Simulation summary

With transition-state theory on RPBE with r²SCAN+rVV10's prefactor, we obtain for a single Ti adatom on Cu(110) (remark: the same calculation in r2SCAN+rVV10 missed its lab check on barriers; the adatom is metastable, as it's lower once it enters or rearranges the surface) a rate per path of hopping in the easiest direction (25 °C) of 3.6e+09 s⁻¹, a rate per path of hopping in the easiest direction (100 °C) of 1.4e+10 s⁻¹ and a rate per path of hopping in the easiest direction (250 °C) of 6.2e+10 s⁻¹.